According to PBE, BiAlPAs (P3m1) (remark: without LO-TO splitting) has a highest zone-center phonon of 436 cm⁻¹. At the PBEsol level, SiO2 (P1) shows a lattice constant a of 4.938 Å, a lattice constant b of 7.111 Å, a lattice constant c of 7.119 Å, a density of 1.927 g/cm³ and a mean distance to the nearest neighbour of 1.622 Å. In the lab, it shows a density of 2.281 g/cm³ (α-tridymite, triclinic (pseudo-orthorhombic)).